Computed values

r2SCAN meta-GGA run on NaZnSiO3(OH) in P212121 finished: magnetic moment = 0.00 μB per atom
r2SCAN meta-GGA run on La2PdSiO6 in I4mm finished: magnetic moment = 0.00 μB per atom
r2SCAN meta-GGA run on Zn3GaN3 in P21/m finished: magnetic moment = 0.00 μB per atom
r2SCAN+U run on Zn2FeScO5 in C2/m finished: magnetic moment = 0.00 μB per atom
r2SCAN meta-GGA run on MgAl2GeN4 in Pmn21 finished: magnetic moment = 0.00 μB per atom
r2SCAN meta-GGA run on FeScGaAlN4 in Cm finished: magnetic moment = 0.00 μB per atom
r2SCAN+rVV10 run on IrPtSnSiSb in P4/nmm finished: magnetic moment = 0.00 μB per atom
r2SCAN+U run on Ni2NbO5 in Pbca finished: magnetic moment = 0.00 μB per atom
DFT (PBEsol) run on HfTa2N4H2 in R-3m finished: magnetic moment = 0.00 μB per atom
r2SCAN meta-GGA run on BaSrGa2Se5 in P63/m finished: magnetic moment = 0.00 μB per atom
r2SCAN+U run on Ni3SnTeO8 in R-3m (remark: the magnetic order is undecided) finished: magnetic moment = 0.31 μB per atom
r2SCAN+rVV10 run on Cr2Re4O16(O2)·12H2O in P-1 finished: magnetic moment = 0.00 μB per atom
r2SCAN+U run on CoRuBO5 in C2/c finished: magnetic moment = 0.00 μB per atom
HSEsol run on CsPaSe3 in Cmcm finished: magnetic moment = 0.00 μB per atom
r2SCAN meta-GGA run on MoSi3 in P21/m finished: magnetic moment = 0.00 μB per atom
r2SCAN meta-GGA run on Fe2AgGe in P3 (remark: the magnetic order is undecided) finished: magnetic moment = 1.05 μB per atom
r2SCAN meta-GGA run on CuGa2Si2 in P2/c finished: magnetic moment = 0.00 μB per atom
DFT (PBEsol) run on Lu2VMnC3 in Cm (remark: the magnetic order is undecided) finished: magnetic moment = 0.00 μB per atom
r2SCAN meta-GGA run on NaSrP in P-62m finished: magnetic moment = 0.00 μB per atom
r2SCAN+rVV10 run on LaW2As5 in P4/mmm finished: magnetic moment = 0.00 μB per atom
r2SCAN+rVV10 run on Cr2SiOSe4 in Pmma finished: magnetic moment = 0.00 μB per atom
r2SCAN+rVV10 run on MnZrSe3 in Pnma finished: magnetic moment = 0.00 μB per atom
r2SCAN+U run on YMoO3 in Pnma finished: magnetic moment = 0.00 μB per atom
r2SCAN meta-GGA run on Zn3MnVN4 in Cmc21 finished: magnetic moment = 0.05 μB per atom